Calculated properties

SevenNet-0 (machine-learned potential) predicts that HgRuBa2N [P4/mmm, tetragonal] has a second-order elastic constant C44 of 10.88 GPa, a VRH Poisson's ratio of 0.333, a longitudinal sound velocity v_l (polycrystalline) of 3.185 km/s, a polycrystalline transverse sound velocity of 1.593 km/s and a Θ_D (elastic) of 174.3 K.
PBEsol+DMFT predicts that SnVS3Se [Ima2, orthorhombic] (ε_biax = -1% in the (001) plane) has a largest screened d-shell local moment in the paramagnetic phase of 0.840 μB, a largest instantaneous d-shell magnetic moment of 1.915 μB and a quasiparticle mass renormalisation of 1.774.
r²SCAN gives AlZnNi4Ti2 [P-3m1, trigonal] a computed energy gap of 0.00 eV.
MVS predicts that ZnIr2Fe [P4/mmm, tetragonal] (ε_biax = +3% in the (001) plane) has a total magnetic moment per atom of 0.02 Bohr magnetons per atom.